N2H4 adsorbed on Mo(110) precovered with 1.1 PhMe per nm², 1.75 nm² of surface per periodic cell
functional: rev-vdW-DF2
remark: this method missed its lab check on clean surfaces
adsorption energy, with more negative values meaning stronger binding: -1.53 eV

SiHCl3 on the Si-terminated (110) surface of Mo3Si precovered with 7.4 Br/nm², 1.35 nm² of surface per periodic cell
functional: RPBE//rev-vdW-DF2
remark: the same calculation in rev-vdW-DF2 missed its lab check on clean surfaces
adsorption energy, with more negative values meaning stronger binding: 0.24 eV

Ru(Me-amd)2(CO)2 adsorbed on Ru(0001) precovered with 3.8 NH per nm², 1.59 nm² cell, Me-amd: N,N'-dimethylacetamidinate
functional: rev-vdW-DF2
remark: this method missed its lab check on clean surfaces
adsorption energy, with more negative values meaning stronger binding: -3.71 eV
change in adsorption energy relative to the clean surface (positive = weaker binding): 1.01 eV

BH2Cl adsorbed on the Rh(100) surface
functional: rev-vdW-DF2
remark: this method missed its lab check; some starts fell apart, so it may be short-lived
adsorption energy, with more negative values meaning stronger binding: -2.19 eV
formation energy w.r.t. BH3(g) + HCl(g) + H2(g): -3.15 eV